{"formula": "NiBaGe3", "sg": "I4mm", "case": "temperature: 1600, phases: melt", "xc": "r2SCAN meta-GGA", "density of the melt at 1600 K, by ab initio dynamics [g/cm³]": 5.10, "mean diffusion coefficient of the melt's atoms at 1600 K, by ab initio dynamics [10⁻⁵ cm²/s]": 4.1, "density of states at the Fermi level of the melt at 1600 K, by ab initio dynamics [per eV and atom]": 0.53}